Computed values

compound & space group & theory & volume [Å3/atom] \\
\hline
ScTiRh2 & P4/mmm & r²SCAN & 16 \\